First-principles data

When gaseous Mg(OH)(acac) (name: (acetylacetonato)(hydroxo)magnesium) is calculated with ωB97M-V//ωB97X-D3(BJ), the C 2p character of the added electron's orbital in the geometry-optimised anion is 62 %, the O 2p character of the added electron's orbital in the geometry-optimised anion is 23 %, the H 1s character of the added electron's orbital in the geometry-optimised anion is 9 %, the fraction of the excess-electron orbital not spanned by the occupied free-atom shells at the anion equilibrium geometry is 6 % and the root-mean-square radius of the excess electron's orbital at the optimized anion geometry is 2.1 angstrom.